Simulation summary

SrCa2Zn2Ga7 (R-3m)
functional: PBEsol
C33: 102.8 GPa
C44: 36.57 GPa
highest phonon frequency at q = 0 for the cell used in the calculation: 222.7 cm⁻¹
enthalpy of mixing ΔH_mix from the R-3m end members SrCa₂Zn₉ and SrCa₂Ga₉: -43.19 meV atom⁻¹
Poisson's ratio (Hill): 0.255
aggregate compressional wave velocity V_P: 4.272 km s⁻¹

IrPTe (#29), (010) facet, 6.1 Å film
functional: HSE06
calculated E_g: 1.53 eV

PtRh (#141), (110) facet, 5.4 Å film
functional: r2SCAN+SOC
density of states within about 0.2 eV of the Fermi energy: 1.982 states/eV per atom

Cu₂SiSe₄ (#121), (101) facet, 9.5 Å film
functional: r2SCAN+SOC
density of states within about 0.2 eV of the Fermi energy: 0.724 states/eV per atom

BiKTe₂ (#166), (11-20) facet, 6.8 Å film
functional: r²SCAN
conduction band minimum below the vacuum level: 3.59 eV

Sn₂Ca₆NS (#225), Al(Sn), 1 in 8
functional: MS-B86bl
density of states within about 0.4 eV of the Fermi energy: 0.474 states/eV per atom

AuBa₃ (#63)
functional: HSE06
remark: doubtful: it includes the strain energy of another functional's geometry
formation enthalpy: -0.36 eV atom⁻¹

Ni₆TaHf (#187), Pt(Ni) (site 1 of 2), 1 in 18
functional: optB86b-vdW
remark: doubtful: it includes the strain energy of another functional's geometry
substitutional energy: -0.64 eV